Calculated properties

Within HISS, Al5N2P3 (R3m) (-2.4% uniaxial strain along [11-20]) is found to have a calculated smallest direct gap of 0.914 eV, an energy relative to the unstrained cell of 4.880 meV/atom and a uniaxial stress, positive in tension of -4.217 GPa.
Within B3PW91, PF3 (Ama2) is found to have a calculated smallest direct gap of 7.896 eV.
Within HSE06+D3, HgPtCl6 (C2/m) (-3% uniaxial strain along [001]) is found to have a calculated smallest direct gap of 2.586 eV, an energy relative to the unstrained cell of 2.002 meV/atom and a uniaxial stress, positive in tension of -0.790 GPa.
Within DD-r2SCANH, LiCd2AlO4 (I-42m) (on the lattice of LiZn2AlO4) is found to have a calculated smallest direct gap of 4.281 eV.